r²SCAN with HSE06 band edges gives HfSiO4 with a crystalline Ta3ZrN4 overlayer, interfacial oxygen 2 nm⁻² (remark: a learned potential made the glass; doubtful) a hole Schottky barrier of 2.992 eV.
HSE06 with spin–orbit coupling gives In0.1875Al0.625Ga0.1875As/Al0.625Ga0.375As on GaAs(001) a conduction band discontinuity ΔE_c (positive if higher in the second layer) of 0.057 eV, a valence band discontinuity ΔE_v (positive if higher in the first layer) of 0.066 eV, a calculated band gap E_g of the first layer of 1.831 eV and a calculated band gap E_g of the second layer of 1.955 eV.
r²SCAN+rVV10 gives Sn(100) deposited on CaTiO3(001) an interface distance d_int of 2.39 angstrom.
dielectric-dependent PBE0 predicts that Ti0.8B0.2O1.38N0.35 in contact with GaN (remark: a learned potential made the glass) has a calculated band-gap energy of the gate insulator of 3.975 eV.
r²SCAN+rVV10 predicts that Ir(111) deposited on Ni2B(112) has a reversible work per unit area to separate the interface into two free surfaces of 4.54 J/m^2, a work of adhesion (limited to the metal's work of cohesion) of 4.54 J/m^2, a Young–Dupré contact angle of 56 degrees and an interface distance d_int of 1.80 angstrom.
r²SCAN with HSE06 band edges predicts that crystalline ZrAlC2 on amorphous ZrO2 with 7 O/nm² between them (remark: a learned potential made the glass; doubtful) has a hole Schottky barrier of 3.427 eV.
r2SCAN meta-GGA predicts that Al2O3 with a TcTi overlayer (remark: a learned potential made the glass) has a Φ_m,vac (separated metal slab) of 3.705 eV and a W_sep (unrelaxed) of 3.176 J/m^2.
r²SCAN+rVV10 with dielectric-dependent hybrid r²SCAN band edges gives MgGeAs2(101)/MgGeP2(101), fit 2 (remark: this method missed its lab check) a valence band discontinuity ΔE_v (positive if higher in the film) of 0.56 eV and a conduction band discontinuity ΔE_c (positive if higher in the film) of -0.02 eV.